DFT results

Calculations on an O atom (bonded to 3 In and 1 Zn; 3.33 Å from the defect) at an O vacancy holding one H (charge +1; as H on metal; the missing O was bonded to 1 In, 2 Ga and 1 Zn; nearest metals Ga at 1.8 Å, Zn at 2.1 Å, In at 2.3 Å, Ga at 2.3 Å and Ga at 3.4 Å) in a-InGaZnO4 with r²SCAN (remark: such values missed their lab check; a learned potential made the glass) yield an oxygen-17 quadrupolar coupling C_Q of 2.89 MHz and a quadrupolar asymmetry parameter ηQ of 0.43.